DFT results

| Formula | System | Functional | Remark | Result |
|---|---|---|---|---|
| amorphous Si3N4 with surface densities of 4.3 NH2 and 4.3 NH per nm² | reaction N-[C3H7Cl2Si]* + MoCl5 → N-MoCl4* + [C3H7Cl2Si]Cl at a full inhibitor layer of trichloro(propyl)silane (bound by Si(nPr)Cl3 + H* → SiC3H7Cl2* + HCl; 2.6 per nm²), less one molecule per cell,, 1.16 nm² cell, gas at 10 Pa | transition-state theory on rev-vdW-DF2//r²SCAN+rVV10 | not checked against measurements; from a constrained structure, not a true saddle; its edge-sharing tetrahedra may be unusually reactive; one patch of a glass that a learned potential made; the slab has a lower form; with estimated vibrations | log k (base 10, k in s⁻¹) for the surface reaction from the adsorbed state at 400 °C -4.2 |
| single Ir atom adsorbed on the Rh(111) surface at a biaxial tensile strain of 3% | - | r²SCAN+rVV10 | this method missed its lab check on metal adatoms; functionals disagree on its spin; the slab's magnetism may be an artefact | adatom adsorption energy E_ads (gas-phase atom as zero, negative if bound) -5.402 eV |
| amorphous In-Ga-Zn-O (In:Ga:Zn = 1:1:4) | O atom (neighbours Ga at 1.87 Å (which has 3 O), Zn at 1.98 Å (4 O), In at 2.28 Å (5 O), In at 2.57 Å (6 O); 2.77 Å from the defect) at an O vacancy holding two H (charge 0; as two H on metals; the missing O was bonded to 2 Ga and 1 Zn; nearest metals Zn at 1.9 Å, Ga at 1.9 Å, Ga at 2.1 Å, Ga at 3.0 Å and Ga at 3.1 Å) | HSE06 ΔSCF on r²SCAN geometries | not checked against measurements; a learned potential made the glass; includes a lasting rearrangement of the glass | O 1s BE shift vs. mean O BE of the defect-free film -0.14 eV |
| the gas-phase reaction Ti(CF3)(OMe)3 → Ti(CF3)(OMe)2 + OMe | - | PBE0-D3(BJ) | not checked against measurements; a species has a lower, rearranged form | bond dissociation enthalpy (BDE) at 298 K 389.3 kJ mol⁻¹; molar reaction entropy Δ_rS_m at 298 K and 1 bar 176 J/(mol K) |
| TiN(111) + 1 ML O (next-layer N sites) + 1/3 ML H (on O) | reaction O-H* + HfCp(NMe2)3 → O-Hf(C5H5)(NMe2)2* + HNMe2 (with further changes of bonds; HfCp(NMe2)3 = (cyclopentadienyl)tris(dimethylamido)hafnium), 0.93 nm² cell | optB88-vdW//r²SCAN+rVV10 | not checked against measurements; other bonds change too | overall reaction energy, separated reactants to separated products -3.39 eV |
| cyclo[CCCH(O)CHCHCH]* on Ir(211) | - | rev-vdW-DF2 | - | smallest bond length between O of the adsorbate and Ir of the surface 1.99 Å; smallest bond length between C of the adsorbate and Ir of the surface 2.01 Å; intra-adsorbate O–C bond length 1.41 Å; longest C–C bond in the adsorbed species 1.55 Å |
| O_i at the asymmetric 64° GB (8 -9 1 12)/(3 2 -5 -18), hcp Ru | site ranked 64 of 159 from the most stable by a learned potential, 0.8 solute atoms per nm² | r2SCAN | - | minimum O-Ru internuclear distance 1.93 Å; QTAIM (Bader) atomic charge of the O solute -0.98 e; oxygen solute atomic volume from Voronoi tessellation 10.2 Å³ |
| gas-phase reaction Ta(NEt)I3 → Ta(NEt)I2 + I | - | r²SCAN-D4//PBE0-D3(BJ) | - | bond dissociation enthalpy (BDE) at 298 K 330.4 kJ mol⁻¹ |